Computed values

According to DFT (r2SCAN), MnRu2As [P4/mmm] (↑↑↓) (remark: doubtful) has a ΔE vs. the calculation with initially parallel spins of 80.28 meV per Mn atom.
At the BLYP level, TiMnRuAl [F-43m] (moments aligned ↑↑↓↓) (remark: doubtful: it includes the strain energy of another functional's geometry) shows a ΔE vs. the calculation with initially parallel spins of 66.98 meV per Mn atom.
At the MS-B86bl level, Hf2Mn3Ir [R-3m] (spins up-up-down) (remark: doubtful: it includes the strain energy of another functional's geometry) shows a ΔE vs. the calculation with initially parallel spins of -138.4 meV per Mn atom.
According to hybrid DFT (HSE06), LaMnGe [Pmmn] (spins up-up-down-down) (remark: doubtful: it includes the strain energy of another functional's geometry) has a ΔE vs. the calculation with initially parallel spins of -124.4 meV per Mn atom.
At the DFT-LDA level, Mn2PtAl3 [Pmmm] (moments aligned ↑↑↓↓) (remark: doubtful: it includes the strain energy of another functional's geometry) shows a ΔE vs. the calculation with initially parallel spins of 1.130 meV per Mn atom.
At the HSEsol level, MnPdSb4 [P2/m] (moments aligned ↑↑↓↓) (remark: doubtful: it includes the strain energy of another functional's geometry) shows a ΔE vs. the calculation with initially parallel spins of -5.022 meV per Mn atom.
At the WC level, Zr2Mn6B [Fm-3m] (↑↑↓) (remark: doubtful: it includes the strain energy of another functional's geometry) shows a ΔE vs. the calculation with initially parallel spins of 65.73 meV per Mn atom.
According to DFT (PBEsol), MnPd5As [P4/mmm] (spins up-up-down) (remark: doubtful) has a ΔE vs. the calculation with initially parallel spins of 78.94 meV per Mn atom.
At the DFT (r2SCAN) level, MnAl2Ga [P6_3/mmc] (moments aligned ↑↑↓↓) (remark: doubtful: it includes the strain energy of another functional's geometry) shows a ΔE vs. the calculation with initially parallel spins of -45.52 meV per Mn atom.
At the HSEsol level, MnAl [P4/mmm] (spins up-up-down) (remark: doubtful) shows a ΔE vs. the calculation with initially parallel spins of 22.79 meV per Mn atom.
According to DFT (PBEsol), Y3Ni2MnAl3 [P-62m] (↑↑↓) (remark: doubtful) has a ΔE vs. the calculation with initially parallel spins of -19.06 meV per Mn atom.
According to DFT (PBEsol), TaMnCo2 [P4/mmm] (↑↑↓) (remark: doubtful) has a ΔE vs. the calculation with initially parallel spins of 43.05 meV per Mn atom.